{"formula": "Co", "sg": "No. 194", "case": "suspended (0001)-oriented film, 1.19 nm in thickness,, slab of 6 atomic layers, ordered F adlayer (9.6 atoms/nm²) on the top surface", "xc": "RPBE on rescaled PBEsol geometries", "DOS(E_F) normalised by the number of atoms in the conductor [states/(eV atom)]": 0.927}
{"formula": "rupture of the Si–N linkage of Si(NH₂)₃–NH₂ (a molecular model of silicon nitride) on reaction with the F⁻ ion in water", "case": "4 additional explicit H₂O, etchant at 1 mol L⁻¹, associative reaction path", "xc": "ωB97M-V/SMD//B3LYP-D4", "remark": "this method missed its lab check", "Gibbs free energy of TS3 (Si-N bond cleavage) relative to the separated reactants at 25 °C [kJ/mol]": 46.9, "Gibbs free energy of the product complex relative to the separated reactants at 25 °C [kJ/mol]": -17.3}
{"formula": "clean (001)-oriented monoclinic HfO₂ surface", "case": "O atom (bonded to C, and to Hf of the surface) of intact adsorbed Mo(CO)6, surface coverage 0.95 nm⁻²", "xc": "r2SCAN on r2SCAN+rVV10 geometries", "remark": "the surface is metastable, as it has a lower form; a bond of the surface opens", "Bader charge on O in the ground state [e]": -1.26, "Bader charge on core-ionised O, counting the hole's positive charge [e]": -0.77, "screening electrons gained by the adsorbate with the core hole (Bader count, which overstates charge transfer)": 0.16}
{"formula": "Co(CH₃N(CH₃)CH₂CHN(CH₃)CH₃) adsorbed at the Co/Si-terminated (110) face of CoSi₂", "xc": "r2SCAN+rVV10//rev-vdW-DF2", "remark": "the same calculation in rev-vdW-DF2 missed its lab check", "formation energy referenced to solid Co and gas-phase CH₄, NH₃ and H₂ [eV]": 4.13}
{"formula": "one adsorbed Cl atom on an Ir(100) substrate", "xc": "RPBE", "remark": "not checked against measurements", "adsorption energy referenced to the isolated gas-phase atom (negative if bound) [eV]": -2.974}
{"formula": "a bilayer of H-MoSTe (S-Mo-Te from the bottom) on H-MoSTe (Te-Mo-S from the bottom) sliding from AbA BaB to AbA CbC stacking", "case": "sites lettered from the bottom, anions in capitals", "xc": "optB86b-vdW", "remark": "not checked against measurements; sensitive to the choice of valence shells", "interlayer binding energy (in AbA CbC stacking) [meV/Å²]": 25.51, "E_barrier (sliding from AbA CbC) [meV per unit cell]": 20.77, "sliding barrier per area (out of AbA CbC stacking) [meV/Å²]": 2.151, "activation energy for sliding away from AbA BaB stacking [meV per unit cell]": 11.84, "peak interlayer shear stress (out of AbA CbC stacking) [MPa]": 558}
{"formula": "A-type La₂O₃", "case": "point defect Cu_La", "xc": "DD-RSH-CAM", "d_NN(Cu–O) at q = -1 [angstrom]": 1.92, "Cu displacement from the ideal lattice site, charge state -1 [angstrom]": 1.01, "d_NN(Cu–O) at q = -2 [angstrom]": 1.88, "Cu displacement from the ideal lattice site, charge state -2 [angstrom]": 1.00, "d_NN(Cu–O) at q = -4 [angstrom]": 2.22, "Cu displacement from the ideal lattice site, charge state -4 [angstrom]": 1.55}
{"formula": "initially clean W(110) with 10.6 H atoms added per nm²", "case": "recoil ejection of W from the surface, surface-normal outward recoil, W with 10 W-W / 3 W-H bonds to the surface, 1.06 Å below the topmost atom, lateral cell 0.85 nm², 0 K", "xc": "r2SCAN molecular dynamics", "remark": "this method missed its lab check on differences between elements' cohesive energies; the free atom's calculated spin isn't the real one's; it probably has to squeeze past another atom; from the kinematics of one elastic head-on hit from behind, so not a sputtering threshold", "min. He ion impact energy for threshold recoil [eV]": 133, "min. Ne ion impact energy for threshold recoil [eV]": 31.2, "min. Ar ion impact energy for threshold recoil [eV]": 19.0, "min. Kr ion impact energy for threshold recoil [eV]": 12.9, "min. Xe ion impact energy for threshold recoil [eV]": 11.4, "incident e⁻ energy at the onset of ejection by direct momentum transfer [keV]": 591}
{"formula": "α-cristobalite SiO₂(101) at a hydroxyl coverage of 4.9 nm⁻² (one OH per silanol Si)", "case": "reaction Zn-O-H* + InMe3 → Zn-O-InMe2* + CH4 (next cycle's ligand exchange; following O-H* + ZnMe2 → O-ZnMe* + CH4 and then O-ZnMe* + H2O → O-Zn(OH)* + CH4; the grafted Zn is bonded to one O and one OH of the surface), computational cell spanning 1.63 nm^2", "xc": "HSE06-D3(BJ)//r2SCAN+rVV10 with a ωB97M-V cluster correction", "remark": "r2SCAN+rVV10 missed its lab check on barriers; a lower path may exist; other bonds change too", "transition-state energy relative to the adsorbed products [eV]": 1.71}
{"formula": "Ru", "sg": "No. 194", "case": "cleavage fracture on a (0001) plane decorated with Mo_Ru substitutional defects, 1 Mo per 4 primitive in-plane unit cells (planar density 3.95 × 10¹⁴ cm⁻²), electrically neutral cell, fracture plane between layers initially 2.13 Å apart", "xc": "DFT-r2SCAN", "remark": "this method missed its lab check", "relaxed ΔW_sep per Mo atom (bulk-to-surface E_seg, negative if embrittling) [eV]": 0.04, "relative change in relaxed cleavage energy compared with the pristine crystal [%]": 0.5}
{"formula": "a-InGaO (In:Ga = 2:1)", "case": "O atom (of those within 4 Å) whose 1s level changes most at an O vacancy holding one H (charge -1; with two electrons trapped on metals)", "xc": "LAK ΔSCF on r2SCAN geometries", "remark": "not checked against measurements; a learned potential made the glass; without the cell's charged background, about 0.2 eV higher per unit of positive charge; most sites may ionize in a larger cell; some sites aren't minima in HSE06; some sites include a lasting rearrangement of the glass; most sites are probably less stable than at charge +1", "O 1s core-level binding energy shift relative to the O average in the defect-free film, averaged over the 5 sites bonded to 1 In and 2 Ga [eV]": 0.02}
{"formula": "reaction AlH2(dmap)* → AlH(dmap)* + H* on Al-terminated Ni2Al3(10-11)", "case": "dmap: 1-dimethylamino-2-propoxide", "xc": "r2SCAN+rVV10//rev-vdW-DF2", "remark": "this method puts whole depositions too far uphill", "reaction energy with each species adsorbed separately [eV]": 0.25}
{"formula": "Mg on Hf's site near the interface of amorphous HfO2 on amorphous SiO2", "case": "0.2 Å into the amorphous SiO2 from interface 2, at a site bonded to 7 O", "xc": "HISS", "remark": "one site in one model; a metastable level in HSE06; includes a wider rearrangement of the stack; involves a charge at which the stack's own anions bond to each other; not converged with the cell's size; the same calculation in HSE06 missed its lab check", "defect level (0/-1) above E_V of a-HfO₂ [eV]": 2.64}
{"formula": "MgO", "sg": "No. 225", "case": "point defect Pd_Mg, charge 0, spin 1, about Oh symmetry, nucleus: Mg with 6 O at 2.04 to 2.11 Å, 4.24 Å from the atom with the most spin, mean of 6 alike", "xc": "r2SCAN on HSE06 geometries", "remark": "the isotropic part lacks core polarization", "isotropic HFCC of magnesium-25 [MHz]": -1.88, "²⁵Mg axial hyperfine parameter b (A∥ = a + 2b) [MHz]": -0.26}
{"formula": "RuAl", "sg": "No. 221", "case": "boron atoms inserted at random interstitial positions, c = 2.8/100 per lattice site", "xc": "DFT-PBEsol", "d_min(B–B) [angstrom]": 3.63, "minimum B–Al nearest-neighbor distance [angstrom]": 1.97, "minimum B–Ru nearest-neighbor distance [angstrom]": 2.02, "d_min(Al–Al) [angstrom]": 2.54, "minimum Al–Ru nearest-neighbor distance [angstrom]": 2.38, "d_min(Ru–Ru) [angstrom]": 2.85}
{"formula": "reaction Al(N(CH3)2)I2* → AlI2* + N(CH3)2* on Al/Cu-terminated η2-CuAl(001) (axes b < c < a)", "xc": "RPBE//rev-vdW-DF2", "remark": "the saddle has no imaginary mode on a rigid slab", "activation energy from the adsorbed reactant [eV]": 0.87, "E_TS relative to the gas-phase reactant [eV]": -0.61}